Calculated properties

Task: estimate the PBEsol result for tetragonal CsCaBi (space group P4/nmm, no. 129) (at p = 3 GPa).
Answer: mh* (harmonic average over directions) 1.758 m0, G_VRH 7.23 GPa, Young's modulus (Voigt–Reuss–Hill average) 20.07 GPa, c11 45.61 GPa and c12 18.71 GPa